DFT results

With r2SCAN+rVV10, we obtain for SrHfO3 in the perovskite structure with 1 In and 1 F substituting for Hf and O, respectively, per 8 f.u. (energetically preferred among sampled configurations, mechanically free, P1 structure) (remark: not checked against measurements) an average length of the bonds to strontium of 2.672 Å, a minimum bond length around Sr of 2.465 Å, an effective coordination number (ECoN) of Sr of 7.9, a largest deviation of Sr from its ideal lattice site of 0.19 Å, an average length of the bonds to hafnium of 2.077 Å and a minimum bond length around Hf of 1.946 Å.
With r2SCAN+rVV10, we obtain for perovskite SrZrO3 with 1 Cd for Sr in 8 formula units (stress-free, space group Pm) (remark: not checked against measurements) an average length of the bonds to strontium of 2.655 Å, a minimum bond length around Sr of 2.466 Å, an effective coordination number (ECoN) of Sr of 7.7, a largest deviation of Sr from its ideal lattice site of 0.21 Å, an average length of the bonds to cadmium of 2.319 Å and a minimum bond length around Cd of 2.258 Å.